We ran DFT (r2SCAN) on the negative Frank partial dislocation in elemental silicon in Fd-3m (Burgers vector 1/3⟨111⟩, line along ⟨110⟩, fault plane (111), core structure: 5/7 ring, with every atom fourfold, dipole array with cores 16 Å apart) (remark: not checked against measurements) and found that its d_min(Si-Si) at the core is 2.26 Å and its longest Si–Si bond length in the core is 2.56 Å.